With r2SCAN+U, we obtain for Ag2MnO8SrV2 in C2/c, no. 15 an elastic shear modulus of 21.5 GPa, a modulus of elasticity of 57.5 GPa, a Poisson ratio (ν) of 0.34, a calculated density of 5.18 g cm⁻³, a bulk modulus (K) of 37.5 GPa and a universal anisotropy index A^U of 5.5.
With r2SCAN meta-GGA, we obtain for Ni4AgZn5 in P4/mmm an average partial charge on nickel by Bader partitioning of -0.24 e, an average partial charge on silver by Bader partitioning of -0.20 e and an average partial charge on zinc by Bader partitioning of 0.23 e.
Calculations on magnesium aluminate (MgAl2O4) in Imma, no. 74 with r2SCAN meta-GGA yield a bulk-to-shear modulus ratio of 1.61, a longitudinal speed of sound of 10.3 km s⁻¹, a transverse wave speed cT of 6.00 km s⁻¹, a Debye sound velocity vD of 6.65 km s⁻¹, a Debye temperature of 943 K and a minimum lattice contribution to the thermal conductivity of 2.8 W/mK. In the lab, MgAl2O4 (spinel, Fd-3m) shows a longitudinal speed of sound of 9730 m/s (polycrystal), a transverse speed of sound of 5470 m/s (average value) and a Debye temperature of 862 K (single crystal, 298 K, from elastic constants, natural, ordered).
Calculations on Ca2Na3Se6U in C2/m, no. 12 with r2SCAN+rVV10 yield a ΔE_hull of 0.0 meV atom⁻¹, an E_coh per atom of 4.25 eV per atom, a calculated density of 4.67 g cm⁻³ and a formation energy per atom including spin-orbit coupling of -1.755 eV per atom.
Calculations on Ag2Sc2PuS6 in C2/m with r2SCAN meta-GGA yield an average Bader volume of Ag of 19.5 Å^3, an average Bader volume of Sc of 10.2 Å^3, an average Bader volume of Pu of 18.1 Å^3 and an average Bader volume of S of 27.6 Å^3.
Calculations on BrCl2Gd in C2/m, no. 12 with r2SCAN+rVV10 yield a shortest Gd–Cl bond length of 2.67 Å and a shortest Gd–Br bond length of 2.82 Å.
Calculations on C8H8N2O4 in P-1 with r2SCAN+rVV10 shifted to the HSE06 gap yield a calculated onset–gap separation (E_onset − E_gap) of 0.02 eV, a direct absorption onset at α = 10 μm⁻¹ of 3.03 eV, an α at 589 nm (direct transitions only) of 0.00 per μm and a η_max of an ideal 0.5 μm thick solar cell (direct transitions only) of 4.3 %.
Calculations on CeGeS4Tl2 in P2/m, no. 10 with r2SCAN+rVV10 yield a mean atomic volume of 25.4 Å³/atom.
With r2SCAN+rVV10, we obtain for Ta2VS6 in Cm an E_form of -1.17 eV per atom.
Calculations on GeK2O2S in C2/m, no. 12 with r2SCAN meta-GGA yield a VB1–VB2 splitting of 0.01 eV.
Calculations on Bi3La5 in P63/mcm, no. 193 with r2SCAN+rVV10 yield an average Bader volume of La of 28.8 Å^3 and an average Bader volume of Bi of 41.8 Å^3.
Calculations on AlCrNi6 in P4/mmm, no. 123 with r2SCAN meta-GGA yield a Cr 3d electron count per atom (filled states) of 5.1, a centre of gravity of the occupied Cr 3d states with respect to the Fermi energy of -2.57 eV, a Ni 3d electron count per atom (filled states) of 8.9, a centre of gravity of the occupied Ni 3d states with respect to the Fermi energy of -2.12 eV, an Al 3p electron count per atom (filled states) of 2.5 and a centre of gravity of the occupied Al 3p states with respect to the Fermi energy of -4.38 eV.
Calculations on V2IBr5 in P1 with r2SCAN+U+rVV10 yield a V 3d electron count per atom (filled states) of 3.5, a DOS-weighted average of E − E_VBM over occupied V 3d states of -1.79 eV, an I 5p electron count per atom (filled states) of 5.2, a DOS-weighted average of E − E_VBM over occupied I 5p states of -1.40 eV, a Br 4p electron count per atom (filled states) of 5.4 and a DOS-weighted average of E − E_VBM over occupied Br 4p states of -2.27 eV.
With r2SCAN shifted to the HSE06 gap + spin-orbit coupling, we obtain for PbAl12O19 in P63/mmc a long-wavelength refractive index of 1.83, an electronic part of the relative permittivity (εel) of 3.33, an index of refraction n for 589 nm light of 1.85, a long-wavelength birefringence of 0.025, a birefringence Δn at 589 nm of 0.030 and an Abbe value of 43.
Calculations on Ra2YUO6 in I4/m with r2SCAN+U yield an E_form of -3.55 eV per atom.
Calculations on AgLa2 in I4/mcm, no. 140 with r2SCAN meta-GGA yield an average Bader volume of La of 31.9 Å^3 and an average Bader volume of Ag of 28.3 Å^3.
Calculations on MgNZr3 in Pmmm, no. 47 with r2SCAN meta-GGA yield a σ_abs/V for a small spherical nanoparticle in water at λ = 400–700 nm of 17 μm²/μm³ and a σ_abs/V for a small spherical nanoparticle in water at λ = 700–1350 nm of 4.7 μm²/μm³.
Calculations on CaCu2SiS4 in I-42m with r2SCAN meta-GGA yield an average partial charge on calcium by Bader partitioning of 1.55 e, an average partial charge on copper by Bader partitioning of 0.51 e, an average partial charge on silicon by Bader partitioning of 2.69 e and an average partial charge on sulfur by Bader partitioning of -1.31 e.
With HSE06 hybrid DFT, we obtain for Fr3YF7 in Cm a calculated energy band gap of 2.89 eV.
Calculations on AgGa6In in Pmm2, no. 25 with r2SCAN meta-GGA yield a ρλ along the worst axis of 13.9 ×10⁻¹⁶ Ω m².
Calculations on AsSmTe in Pnma, no. 62 with r2SCAN+rVV10 yield a VB1–VB2 splitting of 0.00 eV.
With r2SCAN+rVV10, we obtain for C14H8CuN4S2 in C2/c, no. 15 a size of the S NMR quadrupolar coupling CQ of 34.8 MHz and a highest S NQR frequency of 17.4 MHz.
With r2SCAN meta-GGA, we obtain for MgGaAlS4 in I-4 an average partial charge on magnesium by Bader partitioning of 1.68 e, an average partial charge on gallium by Bader partitioning of 1.34 e, an average partial charge on aluminum by Bader partitioning of 2.34 e and an average partial charge on sulfur by Bader partitioning of -1.34 e.
Calculations on CoNiSnTi in F-43m, no. 216 with r2SCAN meta-GGA yield a real part of the relative permittivity at 633 nm of 9.0 and an imaginary part of the relative permittivity at 633 nm of 12.